DFT results

The Zr(Si) defect in Si2CN4 (Aea2) was studied in DD-RSH-CAM (remark: less sure for a partly filled d or f shell; the carriers may be the host's own; a charge may not be stable), where its transition level above valence band (0/-1) equals 5.56 eV, its transition level below conduction band (0/-1) equals 1.89 eV, its transition level above valence band (-1/-2) equals 5.87 eV, its transition level below conduction band (-1/-2) equals 1.59 eV, its transition level above valence band (-2/-3) equals 6.73 eV and its transition level below conduction band (-2/-3) equals 0.73 eV.
Within r²SCAN with HSE06 band edges, the Be(Sn) defect in ordered inverse spinel Zn2SnO4 (P4122) (remark: the host's gap may be too narrow; the carriers probably lie mostly on the host's atoms) is found to have a transition level above valence band (+2/+1) of 0.72 eV, a transition level below conduction band (+2/+1) of 2.55 eV, a transition level above valence band (-1/-2) of 1.73 eV and a transition level below conduction band (-1/-2) of 1.55 eV.
Within HSE06 hybrid DFT, the Si(In)–P(In) center in zinc-blende InP (F-43m) (minimum-energy configuration at every charge state) (remark: the pair may not be bound) is found to have a transition level above valence band (+3/+2) of 0.30 eV, a pressure coefficient of the transition level's height above the valence band (+3/+2) of 5 meV/GPa and a pressure coefficient of the transition level's depth below the conduction band (+3/+2) of 84 meV/GPa.
Within r²SCAN with HSE06 band edges, the Ir(Mg) defect in ordered Mg0.5Zn0.5O (Pmc21) (ordered phase of the alloy) (remark: spin-orbit coupling matters here, and is left out; less sure for a partly filled d or f shell; an unsure finite-size correction; the host's gap may be too narrow) is found to have a transition level above valence band (+3/+2) of 1.06 eV and a transition level below conduction band (+3/+2) of 2.80 eV.
The C(O) defect in rock-salt MgO (total spin moment of 2 μB in the +2 charge state and 3 μB in the +1 charge state) was studied in HISS (remark: one charge is never the lowest (negative U); this method missed its lab check), where its transition level above valence band (+2/+1) equals 1.78 eV and its transition level below conduction band (+2/+1) equals 6.03 eV.
Within r²SCAN with HSE06 band edges, interstitial Pt in rhombohedral YOF (R-3m) (remark: a lower state may be missing; spin-orbit coupling matters here, and is left out; less sure for a partly filled d or f shell; an unsure finite-size correction; a charge may not be stable; the host's gap may be too narrow) is found to have a transition level above valence band (+4/+3) of 1.69 eV, a transition level below conduction band (+4/+3) of 4.95 eV, a transition level above valence band (+3/+2) of 1.75 eV and a transition level below conduction band (+3/+2) of 4.88 eV.
The Sb(Ga) defect in ZB GaAs (total spin moment of 1 μB in the +1 charge state and 0 μB in the 0 charge state) was studied in r2SCAN meta-GGA (remark: this method missed its lab check), where its transition level above valence band (+1/0) equals 0.86 eV and its transition level below conduction band (+1/0) equals 0.10 eV.
Within HSE06 hybrid DFT, the Pd(i) defect in ferroelectric LiNbO3 (remark: a lower state may be missing; less sure for a partly filled d or f shell; a charge may not be stable; the host's gap is unsure; the guest may have taken a host atom's site; this method missed its lab check) is found to have a transition level above valence band (+4/+3) of 2.35 eV, a transition level below conduction band (+4/+3) of 2.78 eV, a transition level above valence band (+3/+2) of 2.40 eV, a transition level below conduction band (+3/+2) of 2.73 eV, a transition level above valence band (+2/+1) of 3.45 eV and a transition level below conduction band (+2/+1) of 1.68 eV.
The Te(Si)–S(Si) center in Si-I (total spin moment of 0 μB in the +2 charge state and 1 μB in the +1 charge state) was studied in DD-r²SCAN, where its transition level above valence band (+2/+1) equals 0.74 eV and its transition level below conduction band (+2/+1) equals 0.41 eV.
Within DD-RSH-CAM + a hydrogenic model with r²SCAN's band mass, interstitial Ag in wurtzite CdSe (P63mc) (remark: a lower state may be missing; spin-orbit coupling matters here, and is left out; less sure for a partly filled d or f shell; this method missed its lab check) is found to have a transition level above valence band (+1/0) of 2.09 eV and a transition level below conduction band (+1/0) of 0.02 eV.
Within HSE06 hybrid DFT, the Hf(Al)–Be(Al) center in wurtzite AlN (P63mc) (minimum-energy configuration at every charge state) (remark: not checked against measurements) is found to have a transition level above valence band (0/-1) of 5.35 eV, a pressure coefficient of the transition level's height above the valence band (0/-1) of 12 meV/GPa and a pressure coefficient of the transition level's depth below the conduction band (0/-1) of 32 meV/GPa.
Within r2SCAN meta-GGA, the N(O)–Mg(Zn) center in InGaZnO4 (P2/m) (cation-ordered model, O sublattice site surrounded by 2 Ga + 2 Zn at 2.03 Å on average, spin moment 1 μB at charge +2 and 0 μB at charge +1, higher-energy local minimum at charge +2) (remark: one charge is never the lowest (negative U); the pair isn't bound at some charges; this method missed its lab check) is found to have a transition level above valence band (+2/+1) of 0.03 eV and a transition level below conduction band (+2/+1) of 1.76 eV.
Within r2SCAN meta-GGA, the Cu(Al) defect in rhombohedral perovskite LaAlO3 (total spin moment of 2 μB in the 0 charge state and 1 μB in the -1 charge state) (remark: this method missed its lab check) is found to have a transition level above valence band (0/-1) of 1.75 eV and a transition level below conduction band (0/-1) of 2.64 eV.
The Br(Sb) defect in zinc-blende InSb (F-43m) was studied in r²SCAN+rVV10 with HSE06 band edges + a hydrogenic model with r²SCAN's band mass (remark: an unsure finite-size correction; spin-orbit coupling matters here, and is left out; this method missed its lab check), where its transition level above valence band (+2/+1) equals 0.35 eV, its transition level below conduction band (+2/+1) equals 0.01 eV, its transition level above valence band (+1/0) equals 0.36 eV and its transition level below conduction band (+1/0) equals 0.00 eV.
The Zn(Cu)–Na(Cu) center in cuprite Cu2O (minimum-energy configuration at every charge state) was studied in HSE06 hybrid DFT (remark: not checked against measurements), where its transition level above valence band (0/-1) equals 1.83 eV, its pressure coefficient of the transition level's height above the valence band (0/-1) equals -9 meV/GPa and its pressure coefficient of the transition level's depth below the conduction band (0/-1) equals 33 meV/GPa.
The Sr(Dy) defect in cubic Dy2O3 (site 8a, first coordination shell 6 × O, average site–O distance 2.28 Å) was studied in DD-RSH-CAM (remark: the host's gap may be too wide; this method missed its lab check; 4f levels left out), where its transition level above valence band (+1/-1) equals 1.75 eV and its transition level below conduction band (+1/-1) equals 4.98 eV.
Within DD-r²SCAN, the Zn(Ga)–As(N) center in wurtzite GaN (minimum-energy configuration at every charge state) (remark: not checked against measurements) is found to have a transition level above valence band (0/-1) of 1.74 eV, a pressure coefficient of the transition level's height above the valence band (0/-1) of 7 meV/GPa and a pressure coefficient of the transition level's depth below the conduction band (0/-1) of 30 meV/GPa.
B on C's site next to Mg on Si's site in 4H-SiC (P63mc) (on the quasi-cubic site of C and the quasi-cubic site of Si, net spin 1 μB at charge -2 and 0 μB at charge -3) was studied in DD-r²SCAN (remark: the pair isn't bound at some charges), where its transition level above valence band (-2/-3) equals 3.26 eV and its transition level below conduction band (-2/-3) equals 0.24 eV.
Within r²SCAN with HSE06 band edges, the Ti(i) defect in ordered In0.5Al0.5P (P-4m2) (remark: a lower state may be missing; less sure for a partly filled d or f shell; a charge may not be stable) is found to have a transition level above valence band (+2/+1) of 0.86 eV, a transition level below conduction band (+2/+1) of 1.41 eV, a transition level above valence band (+1/0) of 2.15 eV, a transition level below conduction band (+1/0) of 0.11 eV, a transition level above valence band (0/-1) of 2.18 eV and a transition level below conduction band (0/-1) of 0.09 eV.
an extra Rh atom in amorphous sp²-bonded BN (cell average, taking the minimum-energy configuration from each cell) was studied in PBEsol on r²SCAN geometries (remark: not checked against measurements; the glass is a bond-switching model; the guest binds to a flaw of the glass in some cells), where its transition level above valence band (+1/0) equals 0.88 eV and its transition level above valence band (0/-1) equals 0.97 eV.
The Be(Al) defect in alpha-Al2O3 (R-3c) (total spin moment of 2 μB in the +1 charge state and 1 μB in the 0 charge state) was studied in r2SCAN meta-GGA (remark: this method missed its lab check), where its transition level above valence band (+1/0) equals 0.21 eV and its transition level below conduction band (+1/0) equals 6.94 eV.
The Si(Y)–F(O) center in cubic Y2O3 (minimum-energy configuration at every charge state) was studied in DD-r²SCAN (remark: not checked against measurements), where its transition level above valence band (0/-1) equals 5.79 eV, its pressure coefficient of the transition level's height above the valence band (0/-1) equals 51 meV/GPa and its pressure coefficient of the transition level's depth below the conduction band (0/-1) equals -22 meV/GPa.
an additional cobalt atom in the amorphous MgAl2O4 matrix (cell average, taking the minimum-energy configuration from each cell) was studied in PBEsol on r²SCAN geometries (remark: not checked against measurements; a learned potential made the glass; an electronic state is unsure), where its transition level above valence band (+1/0) equals 2.75 eV and its transition level above valence band (0/-1) equals 3.30 eV.
Within DD-RSH-CAM, F on As's site in Al2SbAs (P-4m2) (an ordered alloy) (remark: spin-orbit coupling matters here, and is left out) is found to have a transition level above valence band (+2/0) of 0.41 eV and a transition level below conduction band (+2/0) of 1.01 eV.
Within DD-RSH-CAM + a hydrogenic model with r²SCAN's band mass, the I(Se) defect in rock-salt PbSe (remark: spin-orbit coupling matters here, and is left out; this method missed its lab check) is found to have a transition level above valence band (+1/0) of 0.54 eV and a transition level below conduction band (+1/0) of 0.00 eV.
Within r2SCAN meta-GGA, an additional silver atom in the amorphous GeSe matrix (cell average, taking the minimum-energy configuration from each cell) (remark: not checked against measurements; a learned potential made the glass; a charge between them is left out, as it didn't stay on the guest) is found to have a transition level above valence band (+1/-1) of 0.46 eV.
Within r²SCAN+rVV10 on r²SCAN geometries, an additional hafnium atom in the amorphous Si3N4 matrix (cell average, taking the minimum-energy configuration from each cell) (remark: not checked against measurements; a learned potential made the glass; the guest binds to a flaw of the glass in some cells) is found to have a transition level above valence band (+4/+2) of 0.67 eV and a transition level above valence band (+2/0) of 1.13 eV.
Sb on Se's site in MgZn7Se8 (F-43m) (an ordered alloy, on the 16e site with 4 Zn neighbours at a mean 2.47 Å) was studied in r²SCAN with HSE06 band edges + a polaron self-interaction correction (remark: may be too deep; the host's gap may be too narrow; this method missed its lab check), where its transition level above valence band (0/-1) equals 1.17 eV and its transition level below conduction band (0/-1) equals 1.32 eV.
Within DD-r²SCAN, the V(O)–V(Hf) center in monoclinic HfO2 (3-coordinate O site, mean O–Hf bond length 2.08 Å, spin-only moments 0 μB (charge -2) and 1 μB (charge -3), charge -2 in a higher-lying local minimum) is found to have a transition level above valence band (-2/-3) of 5.38 eV and a transition level below conduction band (-2/-3) of 1.20 eV.
Within r²SCAN+rVV10 with HSE06 band edges + a hydrogenic model with r²SCAN's band mass, the Ba(Sb) defect in BiSbTe3 (P2/m) (ordered phase of the alloy) (remark: an unsure finite-size correction; spin-orbit coupling matters here, and is left out; this method missed its lab check) is found to have a transition level above valence band (0/-1) of 0.00 eV and a transition level below conduction band (0/-1) of 0.60 eV.
Within r²SCAN+rVV10 with spin–orbit coupling, an adatom of Cl on free-standing monolayer WS2 (2H) under 4% biaxial tension (remark: such values missed their lab check) is found to have a transition level above valence band (+1/0) of -0.13 eV, a transition level below conduction band (+1/0) of 1.11 eV, a transition level relative to the vacuum level (+1/0) of -5.80 eV, a transition level above valence band (0/-1) of 0.79 eV, a transition level below conduction band (0/-1) of 0.19 eV and a transition level relative to the vacuum level (0/-1) of -4.88 eV.
Within DD-RSH-CAM, the Ir(Ga) defect in zinc-blende GaP (remark: spin-orbit coupling matters here, and is left out; less sure for a partly filled d or f shell; a charge may not be stable) is found to have a transition level above valence band (+2/+1) of 0.17 eV and a transition level below conduction band (+2/+1) of 2.14 eV.